Simulation summary

1. RuGe<sub>4</sub> (space group No. 152): DFT-PBEsol B<sub>0</sub> 113 GPa
2. Mg2Cd4Se2S3Te (space group Cm): DFT-PBEsol cell volume per atom 26.7 Å3/atom
3. W<sub>3</sub>TiC<sub>2</sub>Ge<sub>2</sub> (space group No. 156): DFT-r2SCAN DOS near E<sub>F</sub> (about ±0.2 eV) 0.347 states/eV per atom, polycrystalline shear modulus in the Voigt-Reuss-Hill approximation 96.65 GPa, Young's modulus (Voigt–Reuss–Hill average) 253.4 GPa, C11 312.1 GPa, C12 163.4 GPa, C13 185.4 GPa
4. Hg<sub>3</sub>Zn<sub>3</sub>Se<sub>4</sub>Te<sub>2</sub> (space group No. 156): PET-OMAD-S (machine-learned potential) B<sub>0</sub> 51 GPa
5. Ti3Ge (space group Pm-3n): MACE-MPA-0 (machine-learned potential) polycrystalline longitudinal sound velocity 6.447 km s⁻¹, S-wave velocity of the polycrystalline material 3.495 km s⁻¹, Debye temperature (elastic) 466.2 K
6. AuCuO<sub>2</sub> (space group No. 166): RPA@r2SCAN (remark: doubtful: it includes the strain energy of another functional's geometry) ΔE<sub>f</sub> 0.05 eV per atom
7. ordered Cu<sub>3</sub>VS<sub>2</sub>Te<sub>0.5</sub>Se<sub>1.5</sub> (space group No. 8), (001) biaxial strain, ε<sub>∥</sub> = +1%, ε<sub>⊥</sub> = 0: DFT-PBEsol (remark: doubtful) average electron effective mass 1.46 m₀
8. chalcopyrite ZnGeAs<sub>2</sub>, at 0.5 GPa: vdW-DF2 B<sub>0</sub> 47 GPa
9. MnCo<sub>5</sub>Ga<sub>6</sub> (space group No. 71): DFT-PBEsol DOS near E<sub>F</sub> (about ±0.4 eV) 0.635 states/eV per atom, spin polarisation near the Fermi level -28.71 %, largest single-site spin moment (m<sub>max</sub>) 1.644 μB
10. hexagonal TaB<sub>2</sub>, under uniaxial strain of -1.5% in the [0001] direction, other dimensions fixed: DFT-r2SCAN mean nearest-neighbor separation 1.997 Å, minimum first-shell distance around Ta 2.418 Å, first-shell Ta bond distance (max.) 2.418 Å
11. NbTi2SnS8 (space group P3m1): rVV10 B<sub>0</sub> 41 GPa
12. VPt<sub>3</sub> (space group No. 221): DFT (LDA) DOS near E<sub>F</sub> (about ±0.2 eV) 1.085 states/eV per atom, spin polarisation near the Fermi level 74.73 %, largest single-site spin moment (m<sub>max</sub>) 1.262 μB; vs experimental value: VPt3 (phase not stated): ordered moment = 1 μB (for V, 1.7 K, atomically ordered)